Calculated properties

r2SCAN shifted to the HSE06 gap predicts that Cs<sub>2</sub>PaNp<sub>3</sub>O<sub>12</sub> in P-1 has an onset of direct absorption at 1 per μm of 3.26 eV, a calculated onset above band gap of 0.16 eV, an onset of direct absorption at 10 per μm of 4.73 eV, a direct absorption at 589 nm of 0.00 per μm and an efficiency of an ideal solar cell 0.5 μm thick by direct absorption of 2.2 %.
r2SCAN predicts that La<sub>4</sub>Ni<sub>2</sub>Ga<sub>5</sub> in P2/m has a field gradient Vzz (Ni) of -5.56 ×10²¹ V/m², a field gradient's asymmetry (Ni) of 0.77, a quadrupole coupling size (Ni) of 21.8 MHz and a highest NQR line (Ni) of 11.9 MHz.